Within DFT-r2SCAN, the Nb₂W (001) surface (I4/mmm, no. 139) (4.9 Å slab) is found to have a surface formation energy of 2.57 J/m2.

Within HSE06+D3(BJ), a nanosheet of OsO₂Cl₂ (I4/mmm, no. 139) (N = 2 layers) (remark: doubtful) is found to have a total magnetic moment per atom of 0.23 μB/atom.

Vanadium substituting for Si in zinc silicate-II (1 of 4 replaced) was studied in DFT-HSE06 (remark: doubtful), where its theoretical largest E_g near the Fermi energy equals 2.463 eV. As measured, undoped Zn2SiO4 (willemite, R-3) has a band gap of 5.4 eV.

Within DFT-HSE06, Ta2CoSi2 (Immm) is found to have an electronic density of states near the Fermi level (within about 0.4 eV) of 0.407 states/eV per atom, a G_VRH of 151.3 GPa, a Hill-averaged Young's modulus of 376.4 GPa, a ν (Hill average) of 0.244, a longitudinal sound velocity v_l (polycrystalline) of 6.226 km s⁻¹ and a polycrystalline shear wave velocity of 3.623 km s⁻¹.